Compound  Symmetry  Case  Theory  Result  experiment
SrPb(SeO₄)₂  I-4, no. 82  -  r2SCAN  mass density 5.68 g/cm^3; energy above the lowest-energy combination of other phases 10 meV/atom; E_coh 4.14 eV atom⁻¹  -
Pd₃B₂  Pnnm, no. 58  -  r2SCAN  mass density 9.35 g/cm^3; energy above the lowest-energy combination of other phases 94 meV/atom; E_coh 5.09 eV atom⁻¹; N(EF) 0.28 per eV per atom  -
BiMo₂O₇  P-1, no. 2  -  r2SCAN+rVV10  mass density 6.54 g/cm^3; energy above the lowest-energy combination of other phases 24 meV/atom; E_coh 5.40 eV atom⁻¹; N(EF) 0.14 per eV per atom  -
SnGeSeS  P21/m  -  r2SCAN+rVV10  mass density 5.18 g/cm^3; energy above the lowest-energy combination of other phases 26 meV/atom; E_coh 3.69 eV atom⁻¹  -
CaZnSnN2  R3m  -  r2SCAN  mass density 5.58 g/cm^3; energy above the lowest-energy combination of other phases 47 meV/atom; E_coh 3.75 eV atom⁻¹  -
Cu₂RhTiO₆  Pnn2, no. 34  -  r2SCAN  mass density 6.27 g/cm^3; energy above the lowest-energy combination of other phases 92 meV/atom; E_coh 5.00 eV atom⁻¹  -
FeBeSi  I4mm, no. 107  -  r2SCAN  mass density 5.40 g/cm^3; energy above the lowest-energy combination of other phases 17 meV/atom; E_coh 4.63 eV atom⁻¹  FeBeSi (Γ): density 5.13 g/cm³
LaGeP2  P21  -  r2SCAN+rVV10  mass density 5.09 g/cm^3; energy above the lowest-energy combination of other phases 57 meV/atom  -
Ti₂FeCoSi  P1, no. 1  -  r2SCAN  mass density 6.08 g/cm^3; energy above the lowest-energy combination of other phases 77 meV/atom; E_coh 5.19 eV atom⁻¹; N(EF) 0.69 per eV per atom  -
Rb₂SrMn₄P₄  I4/mmm, no. 139  -  r2SCAN+rVV10  mass density 4.16 g/cm^3; energy above the lowest-energy combination of other phases 16 meV/atom; E_coh 3.68 eV atom⁻¹  -
NaZnAl₂N₃  Pnnm, no. 58  -  r2SCAN  mass density 3.78 g/cm^3; energy above the lowest-energy combination of other phases 41 meV/atom; E_coh 4.39 eV atom⁻¹  -
Y₂CoVN₄  P-1, no. 2  NSP calculation  r2SCAN  mass density 6.18 g/cm^3; E_coh 5.84 eV atom⁻¹  -
Ga₃Bi₅  Pmn2₁, no. 31  -  r2SCAN+rVV10  mass density 8.02 g/cm^3; energy above the lowest-energy combination of other phases 25 meV/atom; E_coh 2.70 eV atom⁻¹; N(EF) 0.05 per eV per atom  -
BNO₄  P2₁, no. 4  -  r2SCAN+rVV10  mass density 1.97 g/cm^3; energy above the lowest-energy combination of other phases 40 meV/atom; E_coh 4.91 eV atom⁻¹  -
ScTaF₈  P-1, no. 2  -  r2SCAN+rVV10  mass density 5.42 g/cm^3; E_coh 5.78 eV atom⁻¹  -
Fe₂CuGe  P-3m1, no. 164  -  r2SCAN  mass density 8.36 g/cm^3; energy above the lowest-energy combination of other phases 17 meV/atom; E_coh 4.31 eV atom⁻¹; N(EF) 0.37 per eV per atom  -